Computed values

Sr3Se2I2 (C2/m, #12) by HSE => calculated electronic band gap 3.6 eV
SbSCl9 (C2/m) by HSE => calculated electronic band gap 3.0 eV
Ag4SiS4 (C2, #5) by HSE => calculated electronic band gap 1.4 eV
Cs3CuTeS9 (Cmce, #64) by r2SCAN+rVV10 => calculated electronic band gap 1.5 eV